Formula, Space group, Functional, Static index of refraction (electronic only), Optical permittivity ε_opt, Optical constant n at 589 nm, Δn (long-wavelength limit), Birefringence (λ = 589 nm), Direct absorption edge (α = 1 μm⁻¹) [eV]
KTmTe2, R-3m, r2SCAN+rVV10 shifted to the HSE06 gap, 2.47, 6.11, 2.72, 0.162, 0.272, 3.12